Simulation summary

Within LDA on rescaled PBEsol geometries, the step along [010] on the (100) surface of Ni (space group Fm-3m) (unreconstructed, one layer high, from the vicinal (301) surface with terraces 5.2 Å wide) (remark: the same calculation in r2SCAN+rVV10 missed its lab check) is found to have a step formation energy E_step per unit cell along the step of 429 meV and a step energy per unit length of 125.2 meV/Å. Within RPBE on rescaled PBEsol geometries, the [011̄]-oriented step edge, as found on vicinal surfaces inclined toward (111), on the (211) face of tungsten (W) (space group Im3̄m) (no reconstruction, monolayer-high, from the (322) vicinal surface with 9.1 Å wide terraces) (remark: the same calculation in r2SCAN+rVV10 missed its lab check; not converged with the slab's thickness or the k-mesh; depends on the convention for the terraces' area, here their perpendicular projection) is found to have a step formation energy E_step per unit cell along the step of 392 meV and a step energy per unit length of 86.7 meV/Å.